Formula & Space group & System & Functional & Calculated max. energy gap near EF [eV] & Calculated energy gap between occupied and unoccupied states [eV] & measured \\
\hline
BaHgO2 & R-3m & - & HSE06@PBE & 4.045 & 4.045 & - \\
Ge2SeTe & P3m1 & point defect Bi_Ge (site 6 of 6), site fraction 1/18 & WC & 0.304 & 0.000 & - \\
KCuO & I4/mmm & neutral Cu vacancy, 36-atom cell & PW91 & 1.478 & 0.000 & - \\
cristobalite-like GeSe2 & I-42d & - & DFT (PBE) & 1.357 & 1.357 & GeSe2 (amorphous): optical gap 2.24 eV (298 K, approximate) \\